chalcopyrite SnCdSb2 | r2SCAN+rVV10 | Cd-site V_zz 0.89 ×10²¹ V/m² | EFG asymmetry parameter η at the Cd site 0.00 | Sn-site V_zz 0.35 ×10²¹ V/m² | EFG asymmetry parameter η at the Sn site 0.00 | Sb-site V_zz -24.7 ×10²¹ V/m² | EFG asymmetry parameter η at the Sb site 0.68